DFT results

## GaN, N-site F next to N-site F, charge +1, spin 1/2, about C1 symmetry, nucleus: Ga with 3 N at 1.95 to 1.99 Å, with the most spin
HSE06 results
remark: this charge is never the stable one; the isotropic part lacks core polarization
principal value of A(⁶⁹Ga) closest to zero: 1044 MHz
middle principal value of A(⁶⁹Ga) by magnitude: 1046 MHz
principal value of A(⁶⁹Ga) with the greatest magnitude: 1194 MHz